SrHfO3 perovskite with 2 Nd on Sr sites and 1 strontium vacancy per 8 f.u., lowest-energy configuration found, zero stress, space group Pm, pseudocubic axes with a ≤ b ≤ c | PBEsol on r2SCAN+rVV10 geometries (remark: not checked against measurements) | average Born effective charge of Hf along the a axis 5.51 e | bb component of the Born effective charge tensor averaged over Hf sites 5.64 e | avg. Hf Born effective charge (BEC, cc component) 5.71 e | average Born effective charge of O along the a axis -2.69 e | bb component of the Born effective charge tensor averaged over O sites -2.71 e | avg. O Born effective charge (BEC, cc component) -2.76 e